HSE06+D3 gives an atomically thin sheet of monoclinic LiScI<sub>4</sub> in C2/m (1-layer-thick film) a calculated bandgap of 2.65 eV.